Computed values

Sc₂Hf₂O₇ [Fd-3m] by SevenNet-l3i5 (machine-learned potential) → lowest optical phonon at the zone centre (negative if imaginary) -156.3 cm⁻¹
Sc2AuAl [P4/mmm] by HSE → lowest optical phonon at the zone centre (negative if imaginary) 100.3 cm⁻¹
LuIrFeB2 [I-4m2] by MACE-MPA-0 (machine-learned potential) → lowest optical phonon at the zone centre (negative if imaginary) 98.71 cm⁻¹
Sn₃Sc₂Se₆ [P-31m] by MACE-MPA-0 (machine-learned potential) → lowest optical phonon at the zone centre (negative if imaginary) 51.52 cm⁻¹
Cd₅Hg₂S₆Se [R3m] by PET-OMat-S+D3(BJ) (machine-learned potential) → lowest optical phonon at the zone centre (negative if imaginary) 17.45 cm⁻¹
Mo2Zn2C [P63/mmc] by PET-OMAD-S (machine-learned potential) → lowest optical phonon at the zone centre (negative if imaginary) -49.22 cm⁻¹
InSbSeTe₂ [R3m] by rev-vdW-DF2 → lowest optical phonon at the zone centre (negative if imaginary) 39.41 cm⁻¹
Ba₄ZrAgO₈ [Cmmm] by SevenNet-0 (machine-learned potential) → lowest optical phonon at the zone centre (negative if imaginary) 19.77 cm⁻¹